{"formula": "monoclinic HfO2", "sg": "P2_1/c", "case": "Mn substitutional on Hf, μ_tot(q = +2) = 5 μB, μ_tot(q = +1) = 4 μB", "xc": "HISS", "remark": "the spin is unsure; such values missed their lab check", "relaxation energy (charge +2, from the geometry of charge +1) [eV]": 1.25, "Huang Rhys factor (charge +2, from the geometry of charge +1)": 40, "effective phonon energy (charge +2, along the +2/+1 configuration coordinate) [meV]": 26, "relaxation energy (charge +1, from the geometry of charge +2) [eV]": 1.24, "Huang Rhys factor (charge +1, from the geometry of charge +2)": 40, "effective phonon energy (charge +1, along the +2/+1 configuration coordinate) [meV]": 26}
{"formula": "alpha-GaN", "case": "Zn substitutional on Ga, μ_tot(q = 0) = 1 μB, μ_tot(q = -1) = 0 μB", "xc": "HSE06 hybrid DFT", "remark": "from an extrapolated curve; such values missed their lab check", "relaxation energy (charge 0, from the geometry of charge -1) [eV]": 0.30, "Huang Rhys factor (charge 0, from the geometry of charge -1)": 7.8}
{"formula": "β-Si3N4", "sg": "P6_3/m", "case": "Zn substitutional on Si, μ_tot(q = +1) = 1 μB, μ_tot(q = 0) = 2 μB", "xc": "r2SCAN meta-GGA", "remark": "the spin is unsure; a lower electronic state was found; one charge would lose its carrier to a band; such values missed their lab check", "relaxation energy (charge 0, from the geometry of charge +1) [eV]": 3.83}
{"formula": "α-quartz SiO2", "case": "Pt substitutional on Si, μ_tot(q = +1) = 1 μB, μ_tot(q = 0) = 2 μB", "xc": "HSE06 hybrid DFT", "remark": "the spin is unsure; a lower electronic state was found; such values missed their lab check", "relaxation energy (charge +1, from the geometry of charge 0) [eV]": 1.10, "Huang Rhys factor (charge +1, from the geometry of charge 0)": 39, "effective phonon energy (charge +1, along the +1/0 configuration coordinate) [meV]": 21, "relaxation energy (charge 0, from the geometry of charge +1) [eV]": 1.36, "Huang Rhys factor (charge 0, from the geometry of charge +1)": 40, "effective phonon energy (charge 0, along the +1/0 configuration coordinate) [meV]": 28}